Calculated properties

| Compound | Symmetry | Theory | Remark | net magnetic moment μ [μB/atom] |
|---|---|---|---|---|
| NiSnO3 | R-3, #148 | r2SCAN+U | - | 0.0 |
| CuFeGaRhO5 | P3m1, #156 | r2SCAN+U+rVV10 | the magnetic order is undecided | 0.2 |
| CuVF4 | P-1, #2 | r2SCAN+U | - | 0.3 |
| PbSe3 | P-421m, #113 | r²SCAN | - | 0.0 |
| V2MoO7 | P-1, #2 | r2SCAN+U+rVV10 | the magnetic order is undecided | 0.2 |
| AlHf3N5 | P21/m, #11 | r²SCAN | - | 0.0 |
| TiCoNi2Sb4 | P3m1, #156 | r2SCAN+rVV10 | - | 0.0 |
| Ti3MnZn2N | Fd-3m, #227 | GGA-PBEsol | - | 0.3 |
| Th3IrO4H4 | P4/mmm | r2SCAN+rVV10 | the magnetic order is undecided | 0.0 |
| NiInGe | Pbcm | r²SCAN | - | 0.0 |
| Zn3SnO5 | P63/mmc, #194 | r2SCAN+rVV10 | - | 0.0 |
| ScRuMoO6 | Pmmn, #59 | r²SCAN | the magnetic order is undecided | 0.1 |